Task: estimate the MACE-MPA-0+D3(BJ) (machine-learned potential) result for ordered In$_{0.5}$Ga$_{0.5}$S (space group P$\bar{6}$m2).
Answer: wavenumber of the lowest-lying optical phonon at the Brillouin zone centre (negative if imaginary) 17.09 cm⁻¹

Task: estimate the DFT-PBE result for Sr2Hg4CdAl (space group R-3m).
Answer: wavenumber of the lowest-lying optical phonon at the Brillouin zone centre (negative if imaginary) 20.05 cm⁻¹